First-principles data

| compound | space group | system | functional | result |
|---|---|---|---|---|
| trigonal SnSi2Ge3 | P3m1, No. 156 | Bi-on-Si substitution (site 2 of 2), 1 in 8 | LAK | substitution energy 1.05 eV |
| trigonal Cs2MgCdBr6(10-10) | P-3m1, No. 164 | 6.6 Å film | LDA | computed smallest direct gap 3.369 eV |
| orthorhombic MgInAlO4 | Imma, No. 74 | Zn-on-Al substitution, 1 in 4 | SCAN | net spin moment of the cell 1 μB; largest spin moment on one atom 0.128 μB |
| orthorhombic NbMoSe4 | Pmma, No. 51 | 2D slab, 4 layers | r2SCAN+D3(BJ)-ATM | work function 5.69 eV |